First-principles data

Compound & Case & Method & Remark & Transition level above valence band of amorphous In3GaZn2O8 (+1/-1) [eV] \\
\hline
Mg on In's site near the interface of amorphous HfO2 on amorphous In3GaZn2O8 & 3.2 Å into the amorphous In3GaZn2O8 from interface 1 & TASK & one site in one model; the glass itself may hold the carrier; the same calculation in HSE06 missed its lab check & 0.00 \\
an O vacancy with added N near the interface of amorphous Al2O3 on amorphous In3GaZn2O8 & 6.7 Å into the amorphous In3GaZn2O8 from interface 2 & HSE & one site in one model; the glass itself may hold the carrier; includes a wider rearrangement of the stack; this method missed its lab check & 1.98 \\